Task: estimate the DFT-r2SCAN result for C migration by the interstitial mechanism in Ta4N5 (space group I4/m) (on the way C takes a site of N and pushes that atom out, at the highest saddle for diffusion along [001], C next to 1 N).
Answer: lower vibrational energy ħω of C perpendicular to the migration path (host atoms fixed) 71 meV and higher vibrational energy ħω of C perpendicular to the migration path (host atoms fixed) 110 meV